{"formula": "Si self-diffusion along the Σ11 (113)[1-10] symmetric tilt grain boundary in diamond-cubic Si", "case": "charge 0", "xc": "r2SCAN", "remark": "not checked against measurements; not relaxed in its magnetic state", "silicon vacancy migration barrier in the [1-10] direction [eV]": 1.51, "silicon vacancy migration barrier in the [33-2] direction [eV]": 1.51}